Calculated properties

According to transition-state theory on rev-vdW-DF2//r²SCAN+rVV10 (no better than guessing on published processes), the initial uptake of SiH3Cl with no inhibitor on pristine p(2×2) Si(100) with tilted dimers versus an amorphous HfO₂ surface with a coverage of 6.7 OH per nm² (gas-phase precursor at a pressure of 10 Pa) (remark: this method missed its lab check on sticking probabilities; first steps on ideal surfaces, not a film's selectivity; one patch of a glass that a learned potential made; the limits are for a further step that takes 1 s or no time; this approach missed its lab check on selectivity; uptake on HfO2 may be too low) has a lower-limit uptake-rate ratio of bare silicon to HfO₂ at 400 °C (log10 scale) of -0.2, a lower-limit uptake-rate ratio of bare silicon to HfO₂ at 500 °C (log10 scale) of -0.3, a lower-limit uptake-rate ratio of bare silicon to HfO₂ at 600 °C (log10 scale) of -1.2, an upper limit of log10 selectivity (ratio of uptake rates) for bare Si over HfO₂ at 400 °C of 5.0, an upper limit of log10 selectivity (ratio of uptake rates) for bare Si over HfO₂ at 500 °C of 4.3 and an upper limit of log10 selectivity (ratio of uptake rates) for bare Si over HfO₂ at 600 °C of 4.0.